formula, space group, functional, result
Ta₂Ni₉Au, "P4/mmm, tetragonal", r²SCAN, PDOS(EF) of tantalum 5d orbitals per eV per atom of Ta 0.17; PDOS(EF) of nickel 3d orbitals per eV per atom of Ni 0.21; PDOS(EF) of gold 5d orbitals per eV per atom of Au 0.20
ordered Rb₀.₅K₁.₅NpSe₃, "C2/m, monoclinic", r2SCAN+rVV10 shifted to the HSE06 gap, index of refraction at 589 nm for light polarized 21° from the c-axis 2.39; real part of the refractive index at 589 nm with the electric field 8° off the b axis 2.49; principal refractive index at 589 nm (34° from a) 2.89
K₃Yb(SO₄)₃, "Cc, monoclinic", r²SCAN, absolute difference between majority- and minority-spin VBM energies 0.08 eV; CBM offset between the two spin channels 5.29 eV
C₃₆H₃₆Fe₂O₂S₂Sn, "P1, triclinic", r2SCAN+rVV10, ⟨V_Bader⟩(Fe) 10.1 Å³; ⟨V_Bader⟩(Sn) 17.0 Å³; ⟨V_Bader⟩(H) 6.6 Å³; ⟨V_Bader⟩(C) 11.1 Å³; ⟨V_Bader⟩(O) 18.0 Å³; ⟨V_Bader⟩(S) 16.8 Å³
Cu₂AgZn₂Al₂, "C2/m, monoclinic", r²SCAN, volume 14.0 Å³/atom
TiAsS, Immm, HSE06, theoretical Eg 0.00 eV
Ba₂InTiS₅, "Cmc2₁, orthorhombic", r2SCAN+rVV10, electron effective mass along a 12 m_e
Y₂NiN₂, "I4/mmm, tetragonal", r²SCAN, L* 58; a* (CIELAB colour) 2; colour coordinate b* 0.00; metric chroma C*ab 2
Y₅AgAl₂, "I4/mcm, tetragonal", r²SCAN, ωp 1.45 eV; √⟨v_F²⟩ 1.74 ×10⁵ m/s; product of resistivity and mean free path 44.9 ×10⁻¹⁶ Ω m²; minimum plasma frequency 1.39 eV; maximum plasma frequency 1.48 eV; ρλ along the most favorable axis 44.2 ×10⁻¹⁶ Ω m²
FePdPtAg, "P4mm, tetragonal", r²SCAN, absolute value of the spin moment μS at the Fe site (SOC included) 3.42 Bohr magnetons; absolute value of the spin moment μS at the Pd site (SOC included) 0.29 Bohr magnetons; absolute value of the spin moment μS at the Pt site (SOC included) 0.35 Bohr magnetons; net spin magnetisation including spin-orbit coupling 3.95 μB per formula unit
Ba2Hf3S8, C2/m, r2SCAN+rVV10, enthalpy of formation -2.03 eV per atom
Sr3AgAl3Ge2, P-62m, r²SCAN, Im ε_inter at ħω = 3 eV 14; Im ε_inter at ħω = 5 eV 4.1